When the Rh (001) surface (15.2 Å film) is calculated with GGA-PBEsol, the average nearest-neighbor distance is 2.652 angstrom, the separation of the film's two opposite outermost atomic planes is 13.14 angstrom and the minimum distance between any two atoms is 2.626 angstrom.
We ran GGA-PBEsol on the (001) surface of perovskite BaZrS3 (Pnma) (6.9 Å film) and found that its average nearest-neighbor distance is 2.553 angstrom, its separation of the film's two opposite outermost atomic planes is 6.202 angstrom and its minimum distance between any two atoms is 2.337 angstrom.
We ran GGA-PBEsol on a (001)-oriented film of ordered Hf<sub>0.5</sub>Zr<sub>0.5</sub>O<sub>2</sub> (about 8 Å thick ({101} on the underlying tetragonal axes), with Se for the outermost O) and found that its average nearest-neighbor distance is 2.192 angstrom, its geometric thickness (center to center of the outermost atoms) is 8.163 angstrom and its minimum distance d<sub>min</sub> from a substitution site to any atom in the rest of the slab is 2.713 angstrom.
When the (11-20) surface of Ga3AlAs3Sb (P3m1) (10.3 Å film) is calculated with GGA-PBE, the average nearest-neighbor distance is 2.496 angstrom, the separation of the film's two opposite outermost atomic planes is 9.269 angstrom and the minimum distance between any two atoms is 2.439 angstrom.
We ran GGA-PBEsol on the monoclinic Au<sub>3</sub>CuSn<sub>4</sub> (100) surface (C2/m) (5.4 Å film) and found that its average nearest-neighbor distance is 2.654 angstrom, its separation of the film's two opposite outermost atomic planes is 5.071 angstrom and its minimum distance between any two atoms is 2.537 angstrom.
When the L10 NiFe (110) surface (7.1 Å film) is calculated with GGA-PBE, the average nearest-neighbor distance is 2.477 angstrom, the separation of the film's two opposite outermost atomic planes is 5.320 angstrom and the minimum distance between any two atoms is 2.469 angstrom.
We ran GGA-PBEsol on a sheet of Pt3Te2Se4 and found that its average nearest-neighbor distance is 2.535 angstrom, its geometric thickness (center to center of the outermost atoms) is 2.784 angstrom, its lattice parameter a is 3.786 angstrom, its lattice parameter b is 19.66 angstrom and its avg. distance from Te to its 3 NNs is 2.635 angstrom.
When the trigonal InGa<sub>5</sub>N<sub>6</sub> (10-10) surface (P31m) (4.9 Å film) is calculated with GGA-PBEsol, the average nearest-neighbor distance is 1.887 angstrom, the separation of the film's two opposite outermost atomic planes is 3.607 angstrom and the minimum distance between any two atoms is 1.836 angstrom.